transition-state theory on rev-vdW-DF2//r2SCAN+rVV10 run on bare TiN(100) surface, MoO2Cl2 adsorbed on a full inhibitor layer of thiophene (bound by thiophene → C4H3S* + ½ H2; 3.9 per nm²), less one molecule per cell,, 1.78 nm² surface unit cell, gas-phase pressure of 10 Pa (remark: not checked against measurements; its electronic state is in doubt; with estimated vibrations) finished: log10 of the equilibrium site occupancy (fraction of sites) by the intact molecule at 400 °C, neglecting reactions = 0.0
transition-state theory on optB88-vdW//r2SCAN+rVV10 run on methylated amorphous SiO2 (a model of SiOCH), with 2.8 Si-CH3 and 1.4 OH per nm², (cyclopentadienyl)tris(dimethylamido)hafnium adsorbed, 1.45 nm² cell, gas at 10 Pa (remark: not checked against measurements; one patch of a glass that a learned potential made; the slab may have a lower form) finished: log10 of the equilibrium site occupancy (fraction of sites) by the intact molecule at 250 °C, neglecting reactions = -4.9
transition-state theory on rev-vdW-DF2//r2SCAN+rVV10 run on bare Mo(110), MoCl5 adsorbed on a full inhibitor layer of 1,2,4-triazole (bound by triazole → C2H3N3*; 2.6 per nm²), 1.54 nm² cell, gas at 10 Pa (remark: not checked against measurements; with estimated vibrations) finished: log10 of the equilibrium site occupancy (fraction of sites) by the intact molecule at 400 °C, neglecting reactions = -0.1
transition-state theory on optB88-vdW//r2SCAN+rVV10 run on clean (110) facet of W, bis(cyclopentadienyl)dimethylhafnium adsorbed on a full inhibitor layer of butanethiol (bound by BuSH → C4H9* + S* + ½ H2; 2.7 per nm²), less one molecule per cell,, 1.48 nm² surface unit cell, gas-phase pressure of 10 Pa (remark: not checked against measurements; with estimated vibrations) finished: log10 of the equilibrium site occupancy (fraction of sites) by the intact molecule at 250 °C, neglecting reactions = -2.0
transition-state theory on optB88-vdW//r2SCAN+rVV10 run on bare Cu(111), tetrakis(dimethylamido)hafnium adsorbed on a full inhibitor layer of methanesulfonic acid (bound by MeSO3H → CH3SO3* + ½ H2; 5.4 per nm²), less one molecule per cell,, 1.48 nm² cell, gas at 10 Pa (remark: not checked against measurements; the inhibitors move aside, over an unknown barrier; the reference layer relaxed to a lower form; with estimated vibrations) finished: log10 of the equilibrium site occupancy (fraction of sites) by the intact molecule at 250 °C, neglecting reactions = -4.2
transition-state theory on optB88-vdW//r2SCAN+rVV10 run on amorphous Ta2O5 surface with an OH density of 4.7 nm⁻², (ethylcyclopentadienyl)(pyrrolyl)ruthenium adsorbed, 1.27 nm² surface unit cell, gas-phase pressure of 10 Pa (remark: not checked against measurements; one patch of a glass that a learned potential made; the slab has a lower form) finished: log10 of the equilibrium site occupancy (fraction of sites) by the intact molecule at 250 °C, neglecting reactions = 0.0
transition-state theory on ωB97M-V//r2SCAN+rVV10 run on a-Si3N4 with an areal density of 4.3 per nm² for NH2 and 4.3 per nm² for NH, ZrCl4 adsorbed, 1.16 nm² surface unit cell, gas-phase pressure of 10 Pa (remark: not checked against measurements; one patch of a glass that a learned potential made; the slab has a lower form) finished: log10 of the equilibrium site occupancy (fraction of sites) by the intact molecule at 250 °C, neglecting reactions = 0.0
transition-state theory on r2SCAN+rVV10 run on amorphous Al2O3 with 7.2 OH per nm², WCl5 adsorbed on a full inhibitor layer of acetic acid (bound by AcOH + OH* → C2H3O2* + H2O; 5.4 per nm²), 1.11 nm² cell, gas at 10 Pa (remark: not checked against measurements; one patch of a glass that a learned potential made; the reference layer relaxed to a lower form; the slab has a lower form; with estimated vibrations) finished: log10 of the equilibrium site occupancy (fraction of sites) by the intact molecule at 400 °C, neglecting reactions = -4.5
transition-state theory on ωB97M-V//r2SCAN+rVV10 run on amorphous TiO2 with 4.1 OH per nm², HfCl4 adsorbed, 1.46 nm² cell, gas at 10 Pa (remark: not checked against measurements; one patch of a glass that a learned potential made) finished: log10 of the equilibrium site occupancy (fraction of sites) by the intact molecule at 250 °C, neglecting reactions = 0.0
transition-state theory on rev-vdW-DF2//r2SCAN+rVV10 run on amorphous HfO2 surface with an OH density of 6.7 nm⁻², tetrakis(dimethylamido)hafnium adsorbed on a full inhibitor layer of hexamethyldisilazane (bound by SiMe3(NHSiMe3) + H* → SiC3H9* + SiC3H11N; 2.5 per nm²), less one molecule per cell,, 1.19 nm² surface unit cell, gas-phase pressure of 10 Pa (remark: not checked against measurements; one patch of a glass that a learned potential made; with estimated vibrations) finished: log10 of the equilibrium site occupancy (fraction of sites) by the intact molecule at 250 °C, neglecting reactions = -7.4
transition-state theory on ωB97M-V//r2SCAN+rVV10 run on a-Si2N2O (NH2: 1.7 nm⁻², OH: 3.4 nm⁻², NH: 3.4 nm⁻²), tricarbonyl(trimethylenemethane)ruthenium adsorbed, 1.18 nm² surface unit cell, gas-phase pressure of 10 Pa (remark: not checked against measurements; one patch of a glass that a learned potential made; the slab has a lower form) finished: log10 of the equilibrium site occupancy (fraction of sites) by the intact molecule at 250 °C, neglecting reactions = -6.6
transition-state theory on optB88-vdW//r2SCAN+rVV10 run on w-CoO(0001) with a bridging OH density of 5.7 × 10¹⁴ cm⁻² (Co native oxide model), tetrakis(dimethylamido)hafnium adsorbed on a full inhibitor layer of butanethiol (bound by BuSH + OH* → C4H9S* + H2O; 5.7 per nm²), 1.40 nm² surface unit cell, gas-phase pressure of 10 Pa (remark: not checked against measurements; this method nearly closes the oxide's gap; with estimated vibrations) finished: log10 of the equilibrium site occupancy (fraction of sites) by the intact molecule at 250 °C, neglecting reactions = -8.6
transition-state theory on r2SCAN+rVV10 run on clean (0001) facet of Ru, (2,4-dimethylpentadienyl)(ethylcyclopentadienyl)ruthenium adsorbed on a full inhibitor layer of butanal (bound by butanal → C4H7O* + ½ H2; 3.8 per nm²), 1.57 nm² surface unit cell, gas-phase pressure of 10 Pa (remark: not checked against measurements; with estimated vibrations) finished: log10 of the equilibrium site occupancy (fraction of sites) by the intact molecule at 250 °C, neglecting reactions = -8.8
transition-state theory on rev-vdW-DF2//r2SCAN+rVV10 run on clean (111) facet of Ir, (dimethylamino)trimethylsilane adsorbed, 1.02 nm² surface unit cell, gas-phase pressure of 10 Pa (remark: this method missed its lab check on desorption) finished: log10 of the equilibrium site occupancy (fraction of sites) by the intact molecule at 250 °C, neglecting reactions = -4.7
transition-state theory on rev-vdW-DF2//r2SCAN+rVV10 run on model native oxide of Cu: Cu2O(100), bridging OH coverage 5.6 per nm², tricarbonyl(cycloheptatriene)molybdenum adsorbed, 1.43 nm² surface unit cell, gas-phase pressure of 10 Pa (remark: not checked against measurements) finished: log10 of the equilibrium site occupancy (fraction of sites) by the intact molecule at 250 °C, neglecting reactions = -7.5
transition-state theory on r2SCAN+rVV10 run on amorphous MoO3 surface bearing 4.1 OH groups per square nanometer, a model of the native oxide on Mo metal, tetrakis(dimethylamido)hafnium adsorbed, 1.46 nm² surface unit cell, gas-phase pressure of 10 Pa (remark: not checked against measurements; an electron probably moves on adsorption; one patch of a glass that a learned potential made) finished: log10 of the equilibrium site occupancy (fraction of sites) by the intact molecule at 250 °C, neglecting reactions = 0.0
transition-state theory on rev-vdW-DF2//r2SCAN+rVV10 run on (0001)-oriented 4H-SiC whose topmost Si atoms each carry one chemisorbed H, MoO2Cl2 adsorbed, 0.98 nm² surface unit cell, gas-phase pressure of 10 Pa (remark: not checked against measurements; on the hexagonally stacked one of this polytype's two terraces) finished: log10 of the equilibrium site occupancy (fraction of sites) by the intact molecule at 250 °C, neglecting reactions = -10.4
transition-state theory on rev-vdW-DF2//r2SCAN+rVV10 run on clean (111) facet of Pt, tricarbonyl(trimethylenemethane)ruthenium adsorbed on a full inhibitor layer of (dimethylamino)trimethylsilane (bound by SiMe3(NMe2) → SiC5H14N* + ½ H2; 1.8 per nm²), less one molecule per cell,, 1.67 nm² surface unit cell, gas-phase pressure of 10 Pa (remark: not checked against measurements; with estimated vibrations) finished: log10 of the equilibrium site occupancy (fraction of sites) by the intact molecule at 250 °C, neglecting reactions = 0.0
transition-state theory on r2SCAN+rVV10 run on amorphous WO3 with 4.1 OH per nm² (a model of tungsten's native oxide), MoO2Cl2 adsorbed on a full inhibitor layer of ethanol (bound by EtOH + OH* → C2H5O* + H2O; 3.4 per nm²), 1.46 nm² cell, gas at 10 Pa (remark: not checked against measurements; one patch of a glass that a learned potential made; with estimated vibrations) finished: log10 of the equilibrium site occupancy (fraction of sites) by the intact molecule at 400 °C, neglecting reactions = -7.5